Simulation summary

hybrid DFT (HSE06) gives an Ir dopant on an Al site (Ir(Al)) in zinc blende AlP a distance from the Ir atom to its nearest neighbour, P (charge -1) of 2.33 Å and a displacement of the Ir atom from the lattice site (charge -1) of 0.01 Å.